First-principles data

According to r2SCAN+rVV10, Tl2I3O3 (Cm) has a density of 6.52 g/cm³, an energy above competing phases of 31 meV/atom and a cohesive energy of 2.74 eV/atom.